Simulation summary

[PBEsol + Landauer transport] Ag at the Σ19 (116)[1-10] symmetric tilt grain boundary in bcc Mo, substituting for Mo, 3.27 solute atoms per nm² (remark: the same calculation in r2SCAN missed its lab check on pure metals' clean boundaries; may not be converged): solute contribution to the specific grain boundary resistance = 0.106 fΩ m², resistance-area product = 0.926 fΩ m², ⟨R⟩, average electron reflection probability = 54.1 %, ballistic Landauer conductance per unit area = 0.5847 ×10¹⁵ S/m²
[DFT-r2SCAN] H_i in amorphous SnO₂, charge -1 (hydroxyl), O–Sn bond lengths 2.05 and 2.11 Å, H to next O 1.89 Å (remark: a learned potential made the glass; this method's wavenumbers just missed their lab check): harmonic O-H stretching frequency = 3332 1/cm, O-H bond length = 0.986 angstrom, H Bader charge = 0.63 e
[DFT-r2SCAN] amorphous In-Ga-O with In:Ga = 1:2, O atom (bonded to 1 In and 2 Ga; 3.34 Å from the defect) at an O vacancy (charge +2; the missing O was bonded to 1 In and 2 Ga; nearest metals Ga at 1.7 Å, Ga at 2.0 Å, In at 2.5 Å, Ga at 3.0 Å and Ga at 3.0 Å) (remark: not checked against measurements; a learned potential made the glass; without the cell's charged background, about 0.2 eV higher per unit of positive charge; with the core hole its sign may differ): initial-state O 1s core-level binding energy shift relative to the O average in the defect-free film = 0.49 eV, initial-state oxygen 1s core-electron binding energy minus that of the same atom without the defect = -0.13 eV
[r²SCAN+rVV10] unsupported (101) nanosheet comprising 6 cationic layers of orthorhombic Pca21-HfO₂, P along [001], double-sided H₂O adsorption (3 per face) with 1 H⁺ removed at P+ and re-adsorbed at P−, all per 36 Å² cell (remark: not checked against measurements; the bare film is only metastable): H₂O adsorption energy per cell relative to the bare film (negative = favorable) = -11.073 eV
[PBEsol on r²SCAN geometries] AlCTi₂ in P6₃/mmc, antimony replacing aluminum (remark: not checked against measurements): dissolution energy of Sb with elemental bulk Sb and Al as reference states = -0.97 eV
[HSE06 on r²SCAN geometries] AlAs in F4̄3m, recoiling As atom, E_PKA = 32.6 eV, one run, T = 0 K, 144 atoms, CN = 4 (Al), initial velocity ≈3° off [110] and 33° off the PKA→bonded neighbor vector, impact parameter b = 0.2 Å to As 4.0 Å ahead (remark: not checked against measurements): stored energy of the relaxed damage = 5.85 eV
[DFT-HSE06] vacant O site in amorphous In–W oxide (In:W = 14:1), mean of 10 O sites each with 4 In nearest neighbours, EF = E_CBM, ½O₂ reference (remark: a learned potential made the glass; not checked against measurements; single trapped electrons weren't searched, and may be lower in hybrids): energy required to form the defect in charge state +2 = 2.02 eV
[ωB97M(2) with measured sublimation enthalpies and rev-vdW-DF2's formation energy of the solid] reaction Cu(hfac)(vtms)(g) + 7/6 [AlH(CH3)2]3(g) → CuAl2(s) + Al(hfac)(CH3)2(g) + 1/2 Al(CH3)3(g) + vtms(g) + 7/2 CH4(g), hfac: hexafluoroacetylacetonate, vtms: vinyltrimethylsilane, SiC5H12 (remark: the same calculation in ωB97M-V missed its lab check): ΔH_rxn(298 K) = -2.75 eV
[DFT-r2SCAN] TaN in P-62m, Rh migration by the interstitial mechanism (remark: not checked against measurements; may not be converged with the cell's size): solution energy at the highest saddle point, relative to bulk Rh = 9.88 eV
[HSE06 on r²SCAN geometries] amorphous In-Ga-Zn oxide (In:Ga:Zn = 1:4:1), Ga atom (bonded to 5 O; 3.89 Å from the defect) at an O vacancy holding two H (charge 0; as two H on metals; the missing O was bonded to 1 In, 1 Ga and 2 Zn; nearest metals Zn at 1.9 Å, Zn at 2.0 Å, In at 2.2 Å, Ga at 2.3 Å and Ga at 3.6 Å) (remark: such values missed their lab check; a learned potential made the glass; includes a lasting rearrangement of the glass): C_Q (e²qQ/h) of ⁷¹Ga = -16.1 MHz
[LAK on r²SCAN geometries] amorphous Ga-Zn-O with Ga:Zn = 1:5, O atom (bonded to 2 Ga and 1 Zn; 3.26 Å from the defect) at interstitial H (charge -1; as H on metal; nearest metals Zn at 1.6 Å, Zn at 1.7 Å, Zn at 2.8 Å, Zn at 3.1 Å and Zn at 3.2 Å) (remark: such values missed their lab check; a learned potential made the glass; usually not the lowest form at this charge; includes a lasting rearrangement of the glass; the sign means little, as η is near 1): C_Q(¹⁷O) = 4.40 MHz
[RPBE//r²SCAN+rVV10] clean α-Al₂O₃(11̄02) surface, etch step *OH + *OH → *O + H2O(g) (H2O forming from OH and a neighbouring OH; once the site has reacted with 2 HF), cell area 1.22 nm² (remark: not checked against measurements; the initial surface may have a lower form): reaction energy ΔE with the products at infinite separation = 2.80 eV
[r²SCAN+rVV10] MFM capacitor at 0 V (ferroelectric: Pca21 Hf₀.₅Zr₀.₅O₂ (111), both electrodes: Ir (111)), 6 cation planes thick, ordered alloy, fcc Ir strained to fit the film, abrupt single-domain model, polarization counted from cubic fluorite, with 1 O added for each outermost cation at its top interface (remark: not checked against measurements): interface-averaged electron Schottky barrier in the up-polarized state minus that in the down-polarized state = -0.13 eV, energy of the up-polarized state relative to the down-polarized state = -1.16 J m⁻², first-order estimate of the voltage applied to the top electrode for equal stability of both polarities = 1.86 V
[DFT-HSE06] InGaZnO4 in P2/m, N on O's site next to Si on Ga's site, with its cations ordered, on the O site with 2 Ga + 2 Zn neighbours at a mean 2.03 Å, net spin 0 μB at charge +2 and 1 μB at charge +1, in a metastable form at charge +2 (remark: a lower electronic state was found; one vibration describes it poorly; such values missed their lab check): SHR in charge state +2, from the geometry of charge state +1 = 26, effective phonon energy ħΩ in charge state +2, along the +2/+1 configuration coordinate = 42 meV, effective phonon energy ħΩ in charge state +1, along the +2/+1 configuration coordinate = 32 meV
[DFT-r2SCAN] Al₃Ru₂ in I4/mmm, lanthanum diffusing by the vacancy mechanism, occupying the Al lattice site, associated with a missing Al atom (remark: not checked against measurements; activation energies built on it missed their lab check): migration barrier within the (001) plane = 2.71 eV, upper bound on the barrier to 3D long-range migration, Em = 4.71 eV, energy of the highest solute–vacancy exchange transition state above the lowest-energy solute–vacancy pair = 2.71 eV
[DFT-r2SCAN] AlRh in Pm3̄m, palladium replacing aluminum (remark: not checked against measurements; may not be converged with the cell's size): dissolution energy of Pd with elemental bulk Pd and Al as reference states = 2.04 eV
[r²SCAN+rVV10] Cl/ZrN(100) with 1.2 Cl atoms nm⁻² adsorbed on the originally clean surface, reaction Cl(g) → Cl(surface), 0.84 nm² supercell (remark: not checked against measurements): mean ΔE_rxn from zero up to this coverage = -4.85 eV
[r²SCAN on HSE06 geometries] m-O₂Zr, niobium replacing zirconium complexed with a vacant oxygen site, charge +2, spin 1/2, on the O site with 3 Zr at a mean 2.09 Å, about C1 symmetry, nucleus: Nb with 6 O at 1.93 to 2.24 Å, part of the defect and with the most spin (remark: transition-metal guests' couplings missed their lab check; the orbital term is left out, and may be large; in a test radical the isotropic part was over 25% off the all-electron value): axial part (A∥ − A_iso)/2 of the niobium-93 hyperfine tensor = -75.6 MHz
[HSE06+D3(BJ)//r²SCAN+rVV10] 6-atom Zn cluster on CH₃-terminated Si(111), with one CH₃ per top-layer Si atom, most stable structure located, not reacted with the substrate (remark: the same calculation in r2SCAN+rVV10 missed its lab check; may include a change of the surface itself; a larger cell may hold a lower, longer shape): island binding energy per atom with respect to well-separated adatoms (> 0 if bound) = 0.15 eV, Eb/n relative to isolated gas-phase atoms (positive = bound) = 0.35 eV, ΔE of fission into supported clusters of size 4 and 2 = 0.27 eV
[r²SCAN+rVV10] Sb on S's site in free-standing monolayer 1T-ZrS2 (remark: such values missed their lab check): (2+/+) CTL above the VBM = 0.60 eV, (2+/+) CTL below the CBM = 0.93 eV, charge-state transition energy E(+2/+1) on the absolute vacuum scale = -6.20 eV, (+/0) CTL above the VBM = 0.89 eV, (+/0) CTL below the CBM = 0.64 eV, charge-state transition energy E(+1/0) on the absolute vacuum scale = -5.91 eV
[HSE06-D3(BJ)//r²SCAN+rVV10] (100) facet of LiF, ligand transfer F* + Zn(C2H5)2 → C2H5* + ZnF(C2H5), which hands C2H5 to a top Li atom (originally bonded to 5 F), 1.18 nm² supercell (remark: r2SCAN+rVV10 missed its lab check on barriers; a higher saddle may lie on the way; no saddle was found): overall activation barrier including product desorption (maximum energy increase from any state to a subsequent one) = 3.13 eV
[rev-vdW-DF2] Al(N(CH3)2)3 adsorbed on Al/Ni-terminated NiAl(110) precovered with 1.2 iPr-amd per nm², 1.64 nm² cell, iPr-amd: N,N'-diisopropylacetamidinate: shortest Al-Ni distance (adsorbate Al, surface Ni) = 2.45 angstrom, nearest-neighbor distance from adsorbate Al to surface Al = 2.84 angstrom, shortest N-Al distance (adsorbate N, surface Al) = 2.04 angstrom, maximum Al-N bond length within the adsorbate = 1.98 angstrom, maximum C-N bond length within the adsorbate = 1.48 angstrom
[r²SCAN with HSE06 band edges] tetragonal BaO₃Ti in P4mm, iridium replacing barium, using elemental reference phases for the atomic chemical potentials (remark: the perfect host is probably unstable at 0 K; not checked against measurements): defect formation energy E^f for a mid-gap Fermi level = 8.10 eV, energetically most favorable charge state, Fermi level halfway between VBM and CBM = 1 e
[r²SCAN-D4/SMD//B3LYP-D4] HO₂⁻-mediated Si–H bond oxidation of the Si model cluster SiH(SiH₃)F–H in water, 3 more waters included explicitly, 1 mol dm⁻³ etchant, oxidation proceeds stepwise (remark: this method missed its lab check; the change with temperature is unreliable): decadic logarithm of the Eyring–Polanyi rate per bond in s⁻¹ at 80 °C with etchant at 1 mol dm⁻³ = 8.9
[r²SCAN+rVV10] 2×1 reconstruction of the clean Ge(001) surface, reaction H2S(g) → SH* + H* (dissociative adsorption) at neighbouring atoms of two dimers in one row (bare Ge and bare Ge), 2.56 nm² supercell: d(S-Ge) of the new bond, product = 2.26 angstrom, d(H-Ge) of the new bond, product = 1.53 angstrom
[PBE0-D3(BJ)/SMD//B3LYP-D4] wet-etch step in which HF in water breaks the In-O bond of the In₂O₃ cluster model InCl₂(H₂O)-OIn(OH)₂(H₂O), pathway with the entering group first bound to the metal, at 1 M etchant with 3 more explicit waters (remark: this method missed its lab check; includes the metal's uptake of water; the metal may hold too few waters; forms with a further bridge, which can be much lower, were left out): ΔGRC relative to isolated reactants (T = 25 °C) = -40.1 kJ/mol, Gibbs free energy of the first transition state (In-F bond formation) relative to the separated reactants at 25 °C = -12.5 kJ/mol, free energy at 25 °C of the intermediate with the bond unbroken and a new non-aqua ligand on the metal centre, relative to the isolated reactants = -50.6 kJ/mol, ΔG‡(TS2) with respect to the separated reactants for In–O bond scission at 25 °C = -21.9 kJ/mol, free energy of the product complex with respect to the isolated reactants at 25 °C = -35.1 kJ/mol
[transition-state theory with Eckart tunneling on r²SCAN-D4//ωB97X-D3(BJ)] the gas-phase ligand exchange RuOF4 + SiCl4 → RuOClF3 + SiCl3F (remark: not checked against measurements): log10 of the high-pressure-limit rate constant (cm³ molecule⁻¹ s⁻¹) at 100 °C = -22.0, log10 of the high-pressure-limit rate constant (cm³ molecule⁻¹ s⁻¹) at 200 °C = -20.5, log10 of the high-pressure-limit rate constant (cm³ molecule⁻¹ s⁻¹) at 300 °C = -19.5, log10 of the high-pressure-limit rate constant (cm³ molecule⁻¹ s⁻¹) at 400 °C = -18.7
[optB88-vdW//rev-vdW-DF2] Al(C₂H₅)₃/D0_23-ZrAl₃(110) (Al-terminated) (remark: the same calculation in rev-vdW-DF2 missed its lab check on binding energies; some starts fell apart, so it may be short-lived): harmonic free energy of adsorption at 10 Pa and 200 °C = 0.13 eV, harmonic free energy of adsorption at 10 Pa and 300 °C = 0.43 eV, harmonic free energy of adsorption at 10 Pa and 400 °C = 0.72 eV
[ωB97M-V/C-PCM//B3LYP-D4] wet-etch step in which HF in water breaks the Sc-N bond of the ScN cluster model ScF₂(H₂O)-NHSc(OH)₂(H₂O), pathway with the entering group first bound to the metal, at 1 M etchant with 3 more explicit waters (remark: this method missed its lab check; the metal has fewer neighbors than in many solids, so may react far more easily than its film; the metal may hold too few waters; ωB97M-V's barriers on metals are below measured ones; forms with a further bridge, which can be much lower, were left out): activation free energy at 25 °C (largest rise from the reactants or any earlier minimum) = 57.8 kJ/mol, decadic logarithm of the Eyring–Polanyi rate per bond in s⁻¹ at 25 °C with etchant at 1 mol dm⁻³ = 2.7
[HISS] alpha-quartz O₂Si in P3₂21, fluorine replacing oxygen complexed with magnesium replacing silicon, net magnetization 1 μB (q = +2), 0 μB (q = +1) (remark: it has rearranged away from the named sites; such values missed their lab check): ΔE_rel at q = +2, initial geometry q = +1 = 1.59 eV, SHR in charge state +2, from the geometry of charge state +1 = 35, effective phonon energy ħΩ in charge state +2, along the +2/+1 configuration coordinate = 39 meV, ΔE_rel at q = +1, initial geometry q = +2 = 1.76 eV, SHR in charge state +1, from the geometry of charge state +2 = 33, effective phonon energy ħΩ in charge state +1, along the +2/+1 configuration coordinate = 47 meV
[rev-vdW-DF2] N(CH3)2 adsorbed on Si-terminated tetragonal MoSi2(112) precovered with 1.2 N(CH3)2 per nm², 1.65 nm² cell: shortest N-Si distance (adsorbate N, surface Si) = 1.73 angstrom, maximum C-H bond length within the adsorbate = 1.11 angstrom, d_C–N of the adsorbed species = 1.45 angstrom
[ωB97M-V without VV10//ωB97X-D3(BJ)] gaseous Mo(CO)5(py), name: pentacarbonyl(pyridine)molybdenum: μ = 7.72 D